Calculated properties

At the transition-state theory on r2SCAN+rVV10 (no better than guessing on published processes) level, the initial uptake of methoxo(methyl)bis(methylcyclopentadienyl)hafnium with no inhibitor on bare Cu(111) versus dried amorphous SiO2, with strained, exposed Si and 1.4 free OH per nm² (precursor at 10 Pa) (remark: this method missed its lab check on sticking probabilities; first steps on ideal surfaces, not a film's selectivity; one patch of a glass that a learned potential made; the limits are for a further step that takes 1 s or no time; the slab has a lower form; this approach missed its lab check on selectivity; uptake on Cu(111) may be too high; uptake on dried SiO2 may be too high) shows a lower limit of log10 of the uptake rate on Cu(111) over that on dried SiO2 (150 °C) of -5.3, a lower limit of log10 of the uptake rate on Cu(111) over that on dried SiO2 (250 °C) of -5.9, a lower limit of log10 of the uptake rate on Cu(111) over that on dried SiO2 (350 °C) of -6.0, a upper limit of log10 of the uptake rate on Cu(111) over that on dried SiO2 (150 °C) of -0.1, a upper limit of log10 of the uptake rate on Cu(111) over that on dried SiO2 (250 °C) of -0.9 and a upper limit of log10 of the uptake rate on Cu(111) over that on dried SiO2 (350 °C) of -1.7.
At the RPBE//r2SCAN+rVV10 level, the reaction O-H* + MoO2(acac)2 → O-MoO2(acac)* + Hacac (MoO2(acac)2 = bis(acetylacetonato)dioxomolybdenum) on TiN(111) ending in a complete oxygen layer at the would-be nitrogen sites, with every third O atom bonded to H (1.62 nm² surface unit cell) (remark: r2SCAN+rVV10 missed its lab check on barriers; a structure isn't fully relaxed; other bonds change too; the path was followed in a higher electronic state) shows an apparent barrier (transition state vs. separated reactants) of 1.81 eV.
According to transition-state theory on rev-vdW-DF2//r2SCAN+rVV10, (1-ethyl-1,4-cyclohexadiene)(ethylbenzene)ruthenium adsorbed on a full inhibitor layer of butanethiol (bound by BuSH → C4H9S* + ½ H2; 6.1 per nm²), less one molecule per cell, on bare Cu(111) (1.48 nm² cell, gas at 10 Pa) (remark: not checked against measurements; with estimated vibrations) has a log10 of the equilibrium fractional coverage of the molecular (non-dissociated) precursor state at 250 °C, ignoring its reactions of -10.3.
According to r2SCAN+rVV10, the reaction Ta(NtBu)(NMe2)3 → Ta(NtBu)(NMe2)2* + NMe2* (Ta(NtBu)(NMe2)3 = (tert-butylimido)tris(dimethylamido)tantalum) at a full inhibitor layer of (dimethylamino)trimethylsilane (bound by SiMe3(NMe2) → SiC5H14N* + ½ H2; 1.9 per nm²) on clean Ru(0001) (1.57 nm² surface unit cell) (remark: not checked against measurements; from a constrained structure, not a true saddle; the inhibitors move aside, over an unknown barrier) has a reaction barrier from the adsorbed state of 2.36 eV.
According to transition-state theory on ωB97M-V//r2SCAN+rVV10, bis(acetylacetonato)dioxomolybdenum adsorbed on a full inhibitor layer of (dimethylamino)trimethylsilane (bound by SiMe3(NMe2) + H* → SiC3H9* + C2H7N; 2.7 per nm²) on amorphous Al₂O₃ with 7.2 OH/nm² (supercell area 1.11 nm², p_gas = 10 Pa) (remark: not checked against measurements; one patch of a glass that a learned potential made; the slab has a lower form; with estimated vibrations) has a log10 of the equilibrium fractional coverage of the molecular (non-dissociated) precursor state at 250 °C, ignoring its reactions of -6.0.
According to ωB97M-V//r2SCAN+rVV10, tetrakis(dimethylamido)hafnium adsorbed on a full inhibitor layer of (dimethylamino)trimethylsilane (bound by SiMe3(NMe2) + H* → SiC3H9* + C2H7N; 3.3 per nm²), less one molecule per cell, on Si₀.₅Ge₀.₅(100) with OH on the Si end and H on the Ge end of each dimer, placed on alternate sides of the row (1.22 nm² surface unit cell) (remark: not checked against measurements; one random arrangement of the alloy) has a non-dissociative adsorption energy (negative if bound) of -0.96 eV.
According to transition-state theory on ωB97M-V//r2SCAN+rVV10, the reaction N-H* + HfCl4 → N-HfCl3* + HCl at a full inhibitor layer of butanethiol (bound by BuSH + NH2* → C4H9S* + NH3; 3.8 per nm²), less one molecule per cell, on aminated monoclinic HfO2(001), with 3.8 bridging NH2 and 3.8 bridging OH per nm² (1.06 nm² cell, gas at 10 Pa) (remark: not checked against measurements; an unconfirmed saddle; the slab has a lower form; with estimated vibrations) has a log10 of the forward rate constant from the adsorbed state (s⁻¹) at 250 °C of -9.1.
At the transition-state theory on optB88-vdW//r2SCAN+rVV10 level, MoCl5 adsorbed on a full inhibitor layer of aniline (bound by aniline + OH* → C6H6N* + H2O; 3.8 per nm²) on amorphous RuO₂ film on Ru(0001) bearing 3.8 OH/nm² (model of the native oxide on Ru) (1.57 nm² surface unit cell) (remark: not checked against measurements; its electronic state is in doubt; one patch of a glass that a learned potential made; the adsorbed precursor is ionized, so this holds only at about one per cell; with estimated vibrations) shows an Arrhenius activation energy for molecular desorption (400 °C) of 0.97 eV, a log10 of the molecular desorption rate constant in s⁻¹ at 250 °C of 7.4, a log10 of the molecular desorption rate constant in s⁻¹ at 400 °C of 9.6 and a log10 of the molecular desorption rate constant in s⁻¹ at 550 °C of 10.9.
According to transition-state theory on rev-vdW-DF2//r2SCAN+rVV10, bis(ethylcyclopentadienyl)ruthenium adsorbed on a full inhibitor layer of trimethoxy(propyl)silane (bound by Si(nPr)(OMe)3 → SiC6H15O3* + ½ H2; 1.4 per nm²) on bare Co(0001) (1.47 nm² cell, gas at 10 Pa) (remark: not checked against measurements; the inhibitors move aside, over an unknown barrier; with estimated vibrations) has a log10 of the equilibrium fractional coverage of the molecular (non-dissociated) precursor state at 250 °C, ignoring its reactions of -7.7.
At the rev-vdW-DF2//r2SCAN+rVV10 level, the reaction Mo(CO)6 → Mo(CO)5* + CO on θ-TaN(0001) slab with a complete layer of NH sitting where the next N atoms would be (0.89 nm² surface unit cell) (remark: r2SCAN+rVV10 missed its lab check on barriers; a structure isn't fully relaxed; its electronic state is in doubt) shows a reaction barrier from the adsorbed state of 1.36 eV and an apparent barrier (transition state vs. separated reactants) of 1.01 eV.
According to optB88-vdW//r2SCAN+rVV10, the reaction Ru(acac)2(CO)2 → RuC12H14O6* (in which the surface's Si-Si bond parts; Ru(acac)2(CO)2 = bis(acetylacetonato)dicarbonylruthenium) on Si(100)-(2×1) with H-Si-Si-H surface dimers (one H per dimer atom) (2.36 nm² surface unit cell) (remark: r2SCAN+rVV10 missed its lab check on barriers) has a reaction barrier from the adsorbed state of 2.15 eV and an apparent barrier (transition state vs. separated reactants) of 1.38 eV.
According to r2SCAN+rVV10, bis(acetylacetonato)dioxomolybdenum adsorbed on hydroxylated m-ZrO₂(-111) with 4.5 bridging OH/nm² (1.33 nm² surface unit cell) (remark: includes a rearrangement of the surface) has a relative lengthening of the molecule's most elongated Mo-O bond upon adsorption of 10 %.
According to transition-state theory on optB88-vdW//r2SCAN+rVV10, the reaction AlH3(NMe3) → AlH3* + NMe3 (AlH3(NMe3) = trihydrido(trimethylamine)aluminium) at a full inhibitor layer of (dimethylamino)trimethylsilane (bound by SiMe3(NMe2) + H* → SiC3H9* + C2H7N; 0.7 per nm²) on methylated amorphous SiO2 (a model of SiOCH), with 2.8 Si-CH3 and 1.4 OH per nm² (1.45 nm² cell, gas at 10 Pa) (remark: not checked against measurements; no saddle was found; one patch of a glass that a learned potential made; the products lie above the transition state; the slab may have a lower form; with estimated vibrations) has a log10(net TOF / s⁻¹) at 150 °C, without competing reactions of -3.4, a log10(net TOF / s⁻¹) at 250 °C, without competing reactions of -2.3 and a log10(net TOF / s⁻¹) at 350 °C, without competing reactions of -1.6.
According to transition-state theory on optB88-vdW//r2SCAN+rVV10, the reaction CoCp2 → C10H9Co* + H* (by C-H scission; CoCp2 = bis(cyclopentadienyl)cobalt) on clean Mo(110) (supercell area 1.12 nm², p_gas = 10 Pa) (remark: r2SCAN+rVV10 missed its lab check on sticking probabilities; crowded by its periodic images; the adsorbed molecule has a nearly broken bond) has a log10(net TOF / s⁻¹) at 150 °C, without competing reactions of 4.3, a log10(net TOF / s⁻¹) at 250 °C, without competing reactions of 4.2, a log10(net TOF / s⁻¹) at 350 °C, without competing reactions of 4.2 and a log10(net TOF / s⁻¹) at 450 °C, without competing reactions of 4.2.
According to transition-state theory on rev-vdW-DF2//r2SCAN+rVV10, the reaction HfCl4 → HfCl3* + Cl* at a full inhibitor layer of butanethiol (bound by BuSH → C4H9S* + ½ H2; 7.0 per nm²) on clean Rh(111) (supercell area 0.99 nm², p_gas = 10 Pa) (remark: not checked against measurements; a surface atom is drawn up, over an unknown barrier; from a constrained structure, not a true saddle; its electronic state is in doubt; r2SCAN+rVV10's magnetism here may be an artefact; the top may be a constrained point on the way into the layer; with estimated vibrations) has a log10 of the forward rate constant from the adsorbed state (s⁻¹) at 250 °C of -41.4.
According to transition-state theory on rev-vdW-DF2//r2SCAN+rVV10, bis(acetylacetonato)dicarbonylruthenium adsorbed on amorphous TiO₂ with 4.1 OH/nm² (supercell area 1.46 nm², p_gas = 10 Pa) (remark: not checked against measurements; a lower, reacted state exists; one patch of a glass that a learned potential made) has a log10 of the equilibrium fractional coverage of the molecular (non-dissociated) precursor state at 250 °C, ignoring its reactions of -7.2.
According to optB88-vdW//r2SCAN+rVV10, (cyclopentadienyl)tris(dimethylamido)hafnium adsorbed on wurtzite-type CoO(0001) surface with a bridging OH coverage of 5.7 nm⁻² (model of the native oxide of Co) (1.40 nm² surface unit cell) (remark: not checked against measurements; includes a rearrangement of the surface; this method nearly closes the oxide's gap) has a non-dissociative adsorption energy (negative if bound) of -1.64 eV.
At the transition-state theory on r2SCAN+rVV10 level, H2 adsorbed on AlN(0001), with NH2 on three in four of the top Al atoms and NH3 on the rest, carrying the product of N-H* + Ru(acac)3 → N-Ru(acac)2* + Hacac (supercell area 1.00 nm², p_gas = 10 Pa) (remark: not checked against measurements; the polar slab has an unscreened field; the precursor's own reaction is doubtful) shows a log10 of the equilibrium fractional coverage of the molecular (non-dissociated) precursor state at 250 °C, ignoring its reactions of -8.1.
At the transition-state theory on rev-vdW-DF2//r2SCAN+rVV10 level, the reaction Ru(C5H5)* + H2 → RuH(C5H5)* + H* (with that H on an atom that held the fragment) on a-Ta₂O₅ with 4.7 OH nm⁻², bearing O-Ru(C₅H₅)* from O-H* + RuCp2 → O-Ru(C₅H₅)* + CpH (supercell area 1.27 nm², p_gas = 10 Pa) (remark: not checked against measurements; a bond of the adsorbed molecule is much longer than in the gas; one patch of a glass that a learned potential made; the adsorbed and transition states count from slightly different forms of the surface; the slab has a lower form) shows an Arrhenius activation energy Ea with the adsorbed state as initial state, T = 250 °C of 1.12 eV, a log10 of the forward rate constant from the adsorbed state (s⁻¹) at 250 °C of 2.2 and a log10 of the site-normalised forward rate (s⁻¹) at 250 °C, reverse step neglected of -5.3.
According to transition-state theory on rev-vdW-DF2//r2SCAN+rVV10, the reaction WF6 → WF5* + F* at a full inhibitor layer of acetylacetone (enol) (bound by Hacac → C5H7O2* + ½ H2; 2.7 per nm²), less one molecule per cell, on bare W(110) (1.48 nm² cell, gas at 10 Pa) (remark: not checked against measurements; an unconfirmed saddle; with estimated vibrations) has an Arrhenius activation energy Ea with the adsorbed state as initial state, T = 400 °C of 0.08 eV, a log10 of the forward rate constant from the adsorbed state (s⁻¹) at 400 °C of 12.7, a log10 of the backward rate constant (s⁻¹) at 400 °C of 0.8 and a base-10 logarithm of the reactive sticking coefficient, 400 °C of 0.0.
According to optB88-vdW//r2SCAN+rVV10, the reaction Ru(acac)2(CO)2 → Ru(acac)2(CO)* + CO (Ru(acac)2(CO)2 = bis(acetylacetonato)dicarbonylruthenium) on a-Si₃N₄ with 4.3 NH₂/nm² and 4.3 NH/nm² (2.33 nm² surface unit cell) (remark: not checked against measurements; its edge-sharing tetrahedra may be unusually reactive; one patch of a glass that a learned potential made; the slab has a lower form) has a reaction energy to the adsorbed products, relative to the separated reactants of -0.44 eV, a reaction energy between isolated reactants and isolated products of -0.15 eV and an energy cost of desorbing the volatile by-product of 0.29 eV.
At the transition-state theory on HSE06-D3(BJ)//r2SCAN+rVV10 level, the reaction C6H11O* + H2O → C6H12O + OH* at a full inhibitor layer of 3-hexyne (bound by hexyne + H* → C6H11*; 2.7 per nm²) on amorphous WO₃ slab with a surface OH density of 4.1 per nm², modeling the native oxide on tungsten (supercell area 1.46 nm², p_gas = 10 Pa) (remark: r2SCAN+rVV10 missed its lab check on layers' densities and losses; one patch of a glass that a learned potential made; the loss may only thin the layer) shows a log10(net TOF / s⁻¹) at 150 °C, without competing reactions of -15.1, a log10(net TOF / s⁻¹) at 250 °C, without competing reactions of -12.2, a log10(net TOF / s⁻¹) at 350 °C, without competing reactions of -10.2 and a log10(net TOF / s⁻¹) at 450 °C, without competing reactions of -8.7.